ordered MgS0.5Te0.5 (P3m1, no. 156), neutral Mg self-interstitial (Mg_i), supercell of 32 atoms; AM05 (remark: doubtful); net spin moment of the cell 0.225 μB; largest spin moment on one atom 0.028 μB
Sc2YN3 (Cmcm, no. 63), C on the N site (C_N) (next to 4 Sc and 2 Y), x_C = 4.17%; PBE (remark: doubtful); net spin moment of the cell 0.222 μB; largest spin moment on one atom 0.076 μB
ordered Hf0.25Zr0.5Ti0.25O2 (I-4, no. 82), In on the Ti site (In_Ti), substitution level 1/4; PBEsol (remark: doubtful: the moment doesn't fit the electron count, so bands are partly filled on this k-mesh); net spin moment of the cell 0.793 μB; largest spin moment on one atom 0.045 μB
SnTiS3Se (P3m1, no. 156), Ta on the Ti site (Ta_Ti), substitution level 1/4; HSE06 (remark: doubtful); net spin moment of the cell 0.500 μB; largest spin moment on one atom 0.132 μB
YLa3O6 (P3m1, no. 156), N on the O site (N_O) (site 3 of 6), substitution level 1/18; WC; net spin moment of the cell 1 μB; largest spin moment on one atom 0.687 μB
SnHfZn2O6 (R3, no. 146), Ag on the Zn site (Ag_Zn) (site 1 of 2), substitution level 1/8; PBE; net spin moment of the cell 1 μB; largest spin moment on one atom 0.365 μB
Mg4TeSe3 (P-43m), neutral Mg vacancy, 32-atom cell; r2SCAN; net spin moment of the cell 2.001 μB; largest spin moment on one atom 0.334 μB
ordered Al0.75In0.25P0.25As0.75 (Amm2, no. 38), neutral As-site vacancy (V_As) (next to 3 Al and 1 In), supercell of 32 atoms; PBE (remark: doubtful: the moment doesn't fit the electron count, so bands are partly filled on this k-mesh); net spin moment of the cell 0.888 μB; largest spin moment on one atom 0.058 μB